First-principles data

crystal; symmetry; system; theory; result
rhombohedral Al1 H3; No. 167; +1.5% (0001) biaxial strain, out-of-plane dimension fixed; DFT (PBEsol); "mean nearest-neighbor separation 1.729 angstrom; shortest Al–X distance (X in the first shell) 1.729 angstrom; longest Al bond length in the first coordination shell 1.729 angstrom"
B2 AuZn; No. 221; +1.6% (001) biaxial strain, out-of-plane dimension fixed; DFT (PBEsol); "mean nearest-neighbor separation 2.738 angstrom; shortest Zn–X distance (X in the first shell) 2.738 angstrom; longest Zn bond length in the first coordination shell 2.738 angstrom"
fcc Ca; -; -4.5% (001) biaxial strain, out-of-plane dimension fixed; DFT (PBEsol); "mean nearest-neighbor separation 3.684 angstrom; shortest Ca–X distance (X in the first shell) 3.684 angstrom; longest Ca bond length in the first coordination shell 3.771 angstrom"
tetragonal Al1 In1 P2; No. 115; +2.4% (100) biaxial strain, out-of-plane dimension fixed; DFT (PBEsol); "mean nearest-neighbor separation 2.455 angstrom; shortest P–X distance (X in the first shell) 2.413 angstrom; longest P bond length in the first coordination shell 2.574 angstrom"
tetragonal Cd1 Se2 Sn1; No. 115; lattice parameters set to CdZnSe2 values; DFT (r2SCAN); "mean nearest-neighbor separation 2.512 angstrom; mean Sn-site bond distance (CN = 4) 2.650 angstrom"
cubic Na3SbSe4; No. 217; +1.5% (001) biaxial strain, out-of-plane dimension fixed; DFT (r2SCAN); "mean nearest-neighbor separation 2.723 angstrom; shortest Sb–X distance (X in the first shell) 2.495 angstrom; longest Sb bond length in the first coordination shell 2.495 angstrom"
L10 TiGa; No. 123; lattice parameters set to TiAl values; DFT (PBEsol); "mean nearest-neighbor separation 2.795 angstrom; mean Ga-site bond distance (CN = 12) 2.816 angstrom"
tetragonal Al2 Ti1 W1; No. 123; lattice parameters set to TiCuAl2 values; DFT (PBEsol); "mean nearest-neighbor separation 2.675 angstrom; mean W-site bond distance (CN = 12) 2.733 angstrom"
hexagonal InGaO3; P63/mmc; +1.6% uniaxial strain along [0001], other dimensions held; DFT (PBEsol); "mean nearest-neighbor separation 2.005 angstrom; shortest Ga–X distance (X in the first shell) 1.922 angstrom; longest Ga bond length in the first coordination shell 1.989 angstrom"
fcc Ag; -; -3% (001) biaxial strain, out-of-plane dimension fixed; DFT (PBEsol); "mean nearest-neighbor separation 2.780 angstrom; shortest Ag–X distance (X in the first shell) 2.780 angstrom; longest Ag bond length in the first coordination shell 2.823 angstrom"
trigonal Al1 N2 Sc1; No. 156; lattice parameters set to GaAlN2 values; DFT (PBEsol); "mean nearest-neighbor separation 1.872 angstrom; mean Sc-site bond distance (CN = 4) 1.977 angstrom"
tetragonal Ge1 Pt2 Si1 Ti2; No. 115; under +6.75% shear between [001] and [110]; DFT (PBEsol); "mean nearest-neighbor separation 2.508 angstrom; shortest Ti–X distance (X in the first shell) 2.500 angstrom; longest Ti bond length in the first coordination shell 2.607 angstrom"
tetragonal B1 Hf1 Si1 Zr1; No. 123; lattice parameters set to HfZrCSi values; DFT (PBEsol); "mean nearest-neighbor separation 2.496 angstrom; mean B-site bond distance (CN = 6) 2.501 angstrom"
trigonal Al1 In1 N2; No. 156; -3.6% (10-10) biaxial strain, out-of-plane dimension fixed; DFT (PBEsol); "mean nearest-neighbor separation 1.906 angstrom; shortest N–X distance (X in the first shell) 1.822 angstrom; longest N bond length in the first coordination shell 2.115 angstrom"
cubic Mo3 Si1; No. 223; lattice parameters set to V3Si values; DFT (PBEsol); "mean nearest-neighbor separation 2.394 angstrom; mean Mo-site bond distance (CN = 14) 2.703 angstrom"
cubic Mg1 Sc1; No. 221; lattice parameters set to MgAg values; DFT (PBEsol); "mean nearest-neighbor separation 2.843 angstrom; mean Sc-site bond distance (CN = 8) 2.843 angstrom"
tetragonal Ga1 La1 Ru1; No. 129; lattice parameters set to LaRuSi values; DFT (PBEsol); "mean nearest-neighbor separation 2.666 angstrom; mean Ga-site bond distance (CN = 4) 2.504 angstrom"
hexagonal Au1 Cd1; No. 194; -; DFT (PBEsol); "mean nearest-neighbor separation 2.766 angstrom; unit cell dimension a 4.286 angstrom; c 5.421 angstrom; mean Cd-site bond distance (CN = 6) 2.821 angstrom"
trigonal S1 Te1 Zn2; No. 156; -3% (0001) biaxial strain, out-of-plane dimension fixed; DFT (PBEsol); "mean nearest-neighbor separation 2.357 angstrom; shortest Te–X distance (X in the first shell) 2.521 angstrom; longest Te bond length in the first coordination shell 2.593 angstrom"
MgCu2-type BaRh2; -; lattice parameters set to BaPt2 values; DFT (PBEsol); "mean nearest-neighbor separation 2.951 angstrom; mean Rh-site bond distance (CN = 6) 2.790 angstrom"
SrAl2; Fd-3m; on the lattice of SrRh2; DFT (PBEsol); "mean nearest-neighbor separation 2.850 angstrom; mean Al-site bond distance (CN = 6) 2.695 angstrom"
MgCdSe2; P3m1; on the lattice of MgZnSe2; DFT (PBEsol); "mean nearest-neighbor separation 2.491 angstrom; mean Cd-site bond distance (CN = 4) 2.543 angstrom"
cubic Ru1 Ta1 Ti1 W1; No. 216; lattice parameters set to TaWMoRu values; DFT (PBEsol); "mean nearest-neighbor separation 2.716 angstrom; mean Ti-site bond distance (CN = 8) 2.716 angstrom"
CdGeO3 ilmenite; -; lattice parameters set to CdTiO3 values; DFT (PBEsol); "mean nearest-neighbor separation 1.982 angstrom; mean Ge-site bond distance (CN = 6) 1.945 angstrom"